Simulation summary

According to DFT-r2SCAN, VInO3 (R-3) has a conduction-band effective mass of 0.76 m0.

At the DFT-r2SCAN level, ordered Ca0.25Sr0.75S (#65) shows a lowest q = 0 optical phonon frequency ν_opt (minus sign if imaginary) of 91.40 cm^-1, a Tr(κL)/3 at 300 K of 8.010 W/m·K and a Tr(κL)/3 at 300 K with zero isotopic mass variance of 8.090 W/m·K.

At the DFT-PBEsol level, MgLaRhSi2 (I-4m2) shows a K0 of 112 GPa.

At the MS1 level, In2Cu2STeSe2 (#5) shows a heat of formation of -0.38 eV atom⁻¹.